Within r²SCAN, the Cr-doped (11-21)[1-100] symmetric tilt GB in hcp Ru (substituting for Ru on the boundary plane, one solute atom per 0.84 nm²) (remark: this method missed its lab check) is found to have a segregation energy relative to a substitutional site in bulk Ru (negative = favorable segregation) of -0.20 eV.